Computed values

otherwise H-covered Si(111), band of the bend of SiH bonded to three Si (2 modes per cell) at the reacting site after the step PH3(g) → PH2* + H* (at two neighbouring top atoms (bare Si and bare Si)), 1.2 nm² cell by rev-vdW-DF2 (remark: not checked against measurements; the product may have lower forms) → out-of-plane IR intensity per cell 0.0 km/mol